Simulation summary

Q: What does PBEsol+U give for an Al<sub>V</sub> center in wolframite-type indium orthovanadate (substituted fraction x = 1/4)?
A: The net spin moment of the cell is 2 μB and the largest spin moment on one atom is 0.561 μB.

Q: What does PBEsol+DMFT give for a neutral La-on-Ba antisite in Ba2LaFe3O9 (P-3m1) (45-atom cell)?
A: The largest lasting moment of a d shell in the paramagnet is 4.196 μB and the largest instantaneous moment of a d shell is 4.293 μB.

Task: estimate the r2SCAN+rVV10 result for a V<sub>Mn</sub><sup>0</sup> center in cubic Cs<sub>2</sub>TlMnCl<sub>6</sub> (Fm-3m) (40-atom supercell).
Answer: density of states within about 0.4 eV of the Fermi level 0.034 states/eV per atom, spin polarisation near the Fermi level 54.55 %, net spin moment of the cell 15 μB and largest spin moment on one atom 4.385 μB

Q: What does HSE12s give for trigonal Ba<sub>2</sub>PdSn<sub>6</sub> (10-10) (P-3m1) (5.9 Å thick)?
A: The calculated band gap is 0.0 eV.

Q: What does HISS give for a Zn<sub>S</sub><sup>0</sup> center (next to 1 Cd, 2 Hg and 1 Zn) in orthorhombic CdHgZnS<sub>3</sub> (Pmm2) (24-atom supercell)?
A: The calculated widest gap near the Fermi level is 1.158 eV.

Task: estimate the GGA-PBEsol result for tetragonal Fe<sub>8</sub>Ir (I4/mmm).
Answer: volume 11 Å³ per atom

Task: estimate the GGA-PBEsol result for a V<sub>O</sub><sup>0</sup> center (site 1 of 7) in triclinic cadmium diphosphate (Cd<sub>2</sub>P<sub>2</sub>O<sub>7</sub>) (P-1) (44-atom supercell).
Answer: calculated widest gap near the Fermi level 2.574 eV and calculated gap between filled and empty levels 2.574 eV

Task: estimate the HSE06+D3 result for In2Ga2SSe3 (Pm).
Answer: calculated smallest direct gap 1.590 eV

Task: estimate the r2SCAN+SOC result for orthorhombic Sc<sub>4</sub>Sb<sub>3</sub>Se (Cmmm).
Answer: density of states within about 0.4 eV of the Fermi level 0.344 states/eV per atom

Q: What does GGA-PBEsol give for a neutral La-on-V antisite in LaVO3 (R-3c) (30-atom cell) (remark: not the ground state)?
A: The density of states within about 0.4 eV of the Fermi level is 0.440 states/eV per atom, the spin polarisation near the Fermi level is 74.22 %, the net spin moment of the cell is 9.947 μB and the largest spin moment on one atom is 1.489 μB.

Task: estimate the r²SCAN result for Zr substituting for Sn in Sn2TiO4 (P42/mbc) (1 in 8).
Answer: substitution energy -2.2 eV

Task: estimate the HSE result for CoCu5Al (I4mm) (remark: doubtful: it includes the strain energy of another functional's geometry).
Answer: formation energy 0.0 eV per atom

Q: What does HISS give for In2MnZnF6 (Fm-3m)?
A: The calculated widest gap near the Fermi level is 4.085 eV, the calculated gap between filled and empty levels is 4.085 eV and the largest spin moment on one atom is 4.498 μB.

Q: What does GGA-PBEsol give for Sc6SnGeS4 (C2/m)?
A: The formation energy is -1.6 eV per atom.

Task: estimate the r²SCAN result for a F<sub>O</sub> center (site 1 of 4) in rhombohedral Ba<sub>2</sub>SrCr<sub>2</sub>O<sub>8</sub> (R3m) (substituted fraction x = 1/16).
Answer: density of states within about 0.4 eV of the Fermi level 0.313 states/eV per atom, spin polarisation near the Fermi level 100 %, net spin moment of the cell 5 μB and largest spin moment on one atom 1.521 μB

Q: What does LDA give for a Ge<sub>Si</sub> center in orthorhombic plutonium monosilicide (PuSi) (Pnma) (6.25% Ge substitution)?
A: The density of states within about 0.4 eV of the Fermi level is 2.903 states/eV per atom, the spin polarisation near the Fermi level is 79.60 %, the net spin moment of the cell is 90.53 μB and the largest spin moment on one atom is 4.913 μB.